Calculated properties

Q: What does r2SCAN+U give for Ba3Fe2AlO9 (P-3m1)?
A: The D(E_F) is 0.40 per eV per atom.

Q: What does DFT-r2SCAN give for BiScS2 (R-3m)?
A: The width of the hyperbolic region is 1.12 eV and the mean imaginary dielectric constant ε₂ due to interband transitions at wavelengths of 800 to 2500 nm is 0.80.

Q: What does DFT-r2SCAN give for CaCuF5 (P21/c)?
A: The avg. Bader vol. (Ca) is 11.7 Å^3, the avg. Bader vol. (Cu) is 7.0 Å^3 and the avg. Bader vol. (F) is 15.1 Å^3.

Q: What does r2SCAN+rVV10 give for Y3Te4 (I4/mmm)?
A: The bare Drude plasma energy is 3.30 eV, the minimum principal-axis bare plasma energy ħω_p,min is 2.93 eV, the ħω of the lowest plasmon is 1.16 eV, the width of the transparency window above the plasmon is 0.45 eV, the α_s (opaque sample) is 67 % and the T_lum (film thickness 10 nm) is 55 %.

Q: What does DFT-r2SCAN give for ScZrCu4Al2 (P4/mmm)?
A: The mean imaginary dielectric constant ε₂ due to interband transitions at wavelengths of 800 to 2500 nm is 21.

Task: estimate the DFT-r2SCAN result for W2As3 (P21/m).
Answer: CIELAB lightness L* 73, CIELAB a* 1, colour coordinate b* 0.00 and C*_ab 1

Q: What does DFT-r2SCAN give for Li4Mg2HgGa (P-4m2)?
A: The density of states at the Fermi energy including spin-orbit interaction is 0.29 per eV per atom.

Q: What does r2SCAN+rVV10 give for Cs2SnSbH (P21/m)?
A: The E_hull is 0.0 meV per atom, the cohesive energy of the solid is 2.49 eV atom⁻¹, the crystal density is 4.44 g/cm3 and the energy of formation including the spin-orbit interaction is -0.460 eV atom⁻¹.

Q: What does DFT-r2SCAN give for ScTi4Pt5 (P4/mmm)?
A: The G-modulus is 89.6 GPa, the Young's modulus E is 233 GPa, the Poisson's ratio (μ) is 0.30, the crystal density is 12.8 g/cm3, the modulus of hydrostatic compression is 195 GPa and the elastic anisotropy (universal index) is 0.61.

Q: What does r2SCAN+rVV10 give for Rb2HfS4 (Pbca)?
A: The hafnium electric field gradient (V_zz) is 14.3 ×10²¹ V/m², the EFG asymmetry parameter η at the Hf site is 0.64, the size of the Hf NMR quadrupolar coupling C_Q is 1163 MHz and the highest NQR transition frequency for Hf is 238 MHz.

Task: estimate the r2SCAN+rVV10 result for C10H6Cl4O2P2 (P21).
Answer: ΔE_f -0.39 eV atom⁻¹

Task: estimate the DFT-r2SCAN result for Li2CuSn2 (I41/amd).
Answer: calculated SOC-corrected band gap 0.00 eV